{"formula": "amorphous ternary oxide containing indium and gallium in a mole ratio of 1 to 1", "case": "O atom (neighbours Ga at 1.82 Å (which has 5 O), In at 2.19 Å (5 O), In at 2.23 Å (6 O), In at 2.58 Å (7 O); 2.36 Å from the defect) at an O vacancy with one H 2.4 Å away (charge -1; as H on metal; the missing O was bonded to 1 In and 2 Ga; the metals nearest to the vacant site are Ga at 1.3 Å, In at 1.9 Å, Ga at 2.2 Å, Ga at 3.6 Å and In at 3.6 Å)", "xc": "r2SCAN meta-GGA", "remark": "not checked against measurements; a learned potential made the glass; metals trap two of the electrons, and in HSE06 such forms are almost never as stable as charge +1; without the cell's charged background, about 0.2 eV higher per unit of positive charge; with the core hole its sign may differ", "initial-state ΔBE(O 1s) vs. the O mean in the defect-free film [eV]": -0.54, "defect-induced initial-state shift in the O 1s binding energy of the same atom [eV]": -1.11}
{"formula": "gas-phase dissociative ionization e⁻ + InF3(NHMe2) → InF3⁺ + HNMe2 + 2 e⁻", "xc": "CCSD(T)//ωB97X-D3(BJ)", "remark": "not checked against measurements", "thermodynamic threshold (T = 0 K) [eV]": 14.96}
{"formula": "zinc-blende InP", "sg": "F-43m", "case": "C on P's site next to P on In's site, charge 0, spin 1/2, about Cs symmetry, nucleus: In with 4 P at 2.56 to 2.57 Å, 6.57 Å from the atom with the most spin", "xc": "PBEsol on HSE06 geometries", "site spin magnetisation (Voronoi-cell integration) [electrons]": 0.010}
{"formula": "lone Al adatom at a square-microfaceted A step on Zn(0001)", "xc": "RPBE", "remark": "the same calculation in r2SCAN+rVV10 missed its lab check on metal adatoms; the adatom is metastable, as it's lower once it enters or rearranges the surface", "energy change on adsorbing a free atom at the step's foot (negative if bound) [eV]": -2.650}
{"formula": "amorphous TiSi2O6", "case": "reaction Si-O + H2O → Si-OH + H-O of one molecule with one Si-O bond, at one 1.61 Å bond picked as typical, with the attacked Si bonded to 4 O, and the leaving O to 1 Si and 1 Ti at an angle of 139° to the bond", "xc": "PBE0-D3(BJ) on r2SCAN+rVV10 geometries", "remark": "not checked against measurements; a learned potential made the glass; other bonds change too; the search is unsure in glasses with a metal; counted from a lower form of the glass", "energy of the molecular precursor state relative to the gas-phase molecule plus the empty glass [eV]": -0.47}
{"formula": "amorphous In-Ga-Zn-O (In:Ga:Zn = 2:1:3)", "case": "Zn atom (bonded to 4 O; 2.70 Å from the defect) at an O vacancy with one H 3.6 Å away (charge -1; as H on metal; the missing O was bonded to 1 In, 2 Ga and 1 Zn; the metals nearest to the vacant site are Ga at 1.3 Å, In at 1.7 Å, Zn at 2.7 Å, Ga at 3.1 Å and Zn at 3.3 Å)", "xc": "LAK on r2SCAN geometries", "remark": "such values missed their lab check; a learned potential made the glass; metals trap two of the electrons, and in HSE06 such forms are almost never as stable as charge +1", "⁶⁷Zn C_Q [MHz]": 30.2}
{"formula": "cleavage of Al(CH3)3Br* into Al(CH3)3* + Br* on a D0₂₃ ZrAl3(110) slab terminated by Al", "xc": "harmonic transition-state theory on rev-vdW-DF2", "remark": "this method missed its lab check on barriers; only an estimate, as no saddle converged", "log10 of the forward rate constant in s⁻¹ at 200 °C": 11.1, "log10 of the forward rate constant in s⁻¹ at 300 °C": 11.2, "log10 of the forward rate constant in s⁻¹ at 400 °C": 11.4, "log10(k_rev/s⁻¹) at 300 °C, per site at unit coverages": 7.0}
{"formula": "low-k organosilicate glass (SiCOH) with a 1:3 CH3:Si ratio (Si30C10O55H30 supercell)", "case": "reaction Si-O + CH3OH → Si-OCH3 + H-O of one molecule with one Si-O bond, for one 1.63 Å Si–O bond chosen for its low-energy transition state, attacked Si coordinated by 4 O, leaving O by 2 Si, Si–O–Si angle 126°", "xc": "transition-state theory on r2SCAN+rVV10", "remark": "not checked against measurements; the glass is a bond-switching model; may be several orders of magnitude too high; no tunnelling or back reaction", "log10 of the rate constant in s⁻¹ from the pre-reaction complex at 25 °C": -1.5, "log10(r/s⁻¹) for the per-bond rate r at 25 °C and an equilibrium gas pressure of 1 bar": -1.5}
{"formula": "luzonite Ga3AlAs4", "sg": "P-43m", "case": "Li on Al's site, an ordered alloy, with the pure elements as reservoirs", "xc": "r2SCAN with HSE06 band edges", "remark": "not checked against measurements", "formation energy (E_F = E_g/2) [eV]": 1.08, "lowest-formation-energy charge state at midgap [e]": -2}
{"formula": "VSi2", "sg": "#180", "case": "unsupported nanowire of diameter 1.17 nm with its axis along [2-1-10], made, 39 atoms per unit cell, composition V13Si26", "xc": "RPBE on rescaled r2SCAN geometries", "remark": "this method missed its lab check on elements' work functions; partly reconstructed from the ideal cut", "workfunction ϕ [eV]": 4.21}
{"formula": "gaseous BMe2(acac)", "case": "name: (acetylacetonato)dimethylborane", "xc": "ωB97M-V without VV10//ωB97X-D3(BJ)", "dipole moment [D]": 4.66}
{"formula": "(Al, H) co-doped rutile TiO2 (1 Ti-site Al and 1 interstitial H in 8 f.u.)", "case": "most stable configuration found, (101)-oriented film pseudomorphic on MoO2, P1 symmetry, axes of the ideal rutile cell", "xc": "DFT (PBEsol)", "remark": "not checked against measurements; for one orientation of the dopants; the film keeps a shear from its dopants' order", "unit-cell dimension a [Å]": 4.711, "lattice constant b [Å]": 4.782, "c-axis lattice constant [Å]": 2.906}
{"formula": "Si substituting for Ni at the coincidence interface of NiAl(110) with Si-terminated 3C-SiC(111)", "case": "A = 1.16 nm² per solute, coincidence lattice of 10:14 surface meshes, azimuthal rotation 10.9°, SiC strained by 1.4% and -0.6%", "xc": "r2SCAN meta-GGA", "remark": "not checked against measurements; an idealized interface, with no sites tried inside the SiC; includes a transfer of charge that parted faces wouldn't have", "solute energy on the SiC fracture surface minus that on a substitutional site in bulk NiAl [eV]": -2.14}
{"formula": "Q³ α-cristobalite SiO2(101) surface (4.9 SiOH nm⁻²)", "case": "band of the bend of OH bonded to Si (the higher in wavenumber of 2 such; one mode per cell) at the reacting site after the step O-H* + SiMe3(NEt2) → O-SiMe2(NEt2)* + CH4, simulation cell of 1.6 nm²", "xc": "rev-vdW-DF2", "remark": "such values missed their lab check in r2SCAN+rVV10; the product may have lower forms", "harmonic frequency [cm-1]": 1256}
{"formula": "MgAl2O4 (amorphous)", "case": "reaction Mg-O + HF → Mg-F + H-O of one molecule with one Mg-O bond, at a representative 2.2 Å Mg–O bond, with the attacked Mg coordinated by 5 O, and the leaving O by 2 Al and 2 Mg at 90°, 95° and 106° to that bond", "xc": "r2SCAN+rVV10", "remark": "this method missed its lab check on reaction energies; a learned potential made the glass; other bonds change too; the search is unsure in glasses with a metal; the molecule falls apart with no barrier", "reaction free energy (25 °C, 1 bar of each gas) [eV]": -0.36, "reaction free energy (400 °C, 1 bar of each gas) [eV]": 0.22, "reaction free energy (900 °C, 1 bar of each gas) [eV]": 0.98}
{"formula": "complexation equilibrium [Bi(NO3)(H2O)7]²⁺ + NO3⁻ ⇌ [Bi(NO3)2(H2O)4]⁺ + 3 H2O in water", "case": "ligand, in any protonation state: nitrate", "xc": "PBE0-D3(BJ)/SMD//B3LYP-D4 with no outer waters", "remark": "the same calculation in ωB97M-V/SMD missed its lab check; the method's mean absolute error on like measurements is 10.0 log units", "lg K for complex formation at 25 °C": 2.6}